triclinic HfZrO4 (hafnium zirconate) (space group P-1, No. 2), Y_Hf center, atomically ordered alloy, each species in equilibrium with its pure elemental phase
functional: rev-vdW-DF2 with HSE06 band edges
remark: not checked against measurements
formation energy with the Fermi level at midgap: 0.76 eV
stable charge state q at midgap EF: -1 e

zinc-blende GeSi (space group F-43m, No. 216), P_Ge center, μi = μi(pure element) for every species
functional: r2SCAN with HSE06 band edges
remark: not checked against measurements
formation energy with the Fermi level at midgap: 0.21 eV
stable charge state q at midgap EF: 1 e

c-boron nitride, Al_i center, μi = μi(pure element) for every species
functional: hybrid DFT (HSE06)
remark: a lower state may be missing; the guest may have taken a host atom's site; not checked against measurements
formation energy with the Fermi level at midgap: 11.81 eV
stable charge state q at midgap EF: 1 e
ΔEf(q = +3) with the Fermi energy at the VBM: 4.98 eV
ΔEf(q = +1) with the Fermi energy at the VBM: 8.92 eV
ΔEf(q = 0) with the Fermi energy at the VBM: 12.47 eV

m-hafnium(IV) oxide, P_O center, 4e lattice site, 3 Hf and 1 O in the nearest-neighbour shell, mean separation 2.19 Å, formation energies referenced to the elements in their standard phases
functional: hybrid DFT (HSE06)
remark: not checked against measurements
formation energy with the Fermi level at midgap: 7.62 eV
stable charge state q at midgap EF: 3 e
ΔEf(q = +3) with the Fermi energy at the VBM: -0.91 eV
ΔEf(q = +1) with the Fermi energy at the VBM: 4.81 eV
ΔEf(q = -1) with the Fermi energy at the VBM: 11.75 eV

2H-moly disulfide, As_i center, μi = μi(pure element) for every species
functional: r2SCAN+rVV10 with HSE06 band edges
remark: a lower state may be missing; not checked against measurements
formation energy with the Fermi level at midgap: 4.43 eV
stable charge state q at midgap EF: -1 e

rutile TiO2 (space group P42/mnm), Ir on Ti's site, with the pure elements as reservoirs
functional: rev-vdW-DF2 with HSE06 band edges
remark: not checked against measurements
formation energy with the Fermi level at midgap: 7.50 eV
stable charge state q at midgap EF: 0.00 e

4H-carborundum, Ni_i center, μi = μi(pure element) for every species
functional: rev-vdW-DF2 with HSE06 band edges
remark: a lower state may be missing; not checked against measurements
formation energy with the Fermi level at midgap: 3.74 eV
stable charge state q at midgap EF: 0.00 e

baddeleyite (zirconium(IV) oxide), Zn_Zr center, μi = μi(pure element) for every species
functional: r2SCAN with HSE06 band edges
remark: not checked against measurements
formation energy with the Fermi level at midgap: 7.83 eV
stable charge state q at midgap EF: -2 e

2H-tungsten(IV) sulfide, In_W center, μi = μi(pure element) for every species
functional: hybrid DFT (HSE06)
remark: a hybrid suits this metal reservoir poorly; not checked against measurements
formation energy with the Fermi level at midgap: 5.05 eV
stable charge state q at midgap EF: -1 e
ΔEf(q = 0) with the Fermi energy at the VBM: 5.46 eV
ΔEf(q = -1) with the Fermi energy at the VBM: 5.85 eV
ΔEf(q = -2) with the Fermi energy at the VBM: 6.97 eV

rhombohedral ZnInGaO4 (IGZO) (space group R3m, No. 160), Y_Ga center, μi = μi(pure element) for every species
functional: rev-vdW-DF2 with HSE06 band edges
remark: not checked against measurements
formation energy with the Fermi level at midgap: -3.02 eV
stable charge state q at midgap EF: 0.00 e